Computed values

| Compound | Case | Theory | Remark | Harmonic normal-mode frequency [cm-1] |
|---|---|---|---|---|
| (101) surface of α-cristobalite SiO2 with 4.9 Q³ silanols/nm² | band of the Si-O stretch of OH bonded to Si (mixed with the motion of the slab's own bonds; the higher in wavenumber of 2 such; one mode per cell) at the reacting site after the step Ge-O-H* + HfCl4 → Ge-O-HfCl3* + HCl (earlier: GeCl4 binds at O-H and loses Cl as HCl, then H2O replaces the grafted group's Cl with OH, releasing HCl (three times)), cell area 1.6 nm² | rev-vdW-DF2 | such values missed their lab check in r2SCAN+rVV10; the product may have lower forms | 954 |